Crystal; Space group; Case; Theory; Result
intermetallic BaPdAgZn; -; thin film exposing the (11-20) face, thickness ≈ 9 Å; mBEEF; electronic density of states near the Fermi level (within about 0.2 eV) 0.347 states/eV per atom
cubic intermetallic CaAuAgIn; F-43m; -; GGA-PBEsol; "electronic density of states near the Fermi level (within about 0.2 eV) 0.394 states/eV per atom; mean Fermi velocity ⟨vF⟩ 8.815 10⁵ m/s; G_VRH 21.03 GPa; VRH Young's modulus 57.51 GPa; elastic stiffness coefficient c11 87.70 GPa; elastic stiffness coefficient c12 64.60 GPa"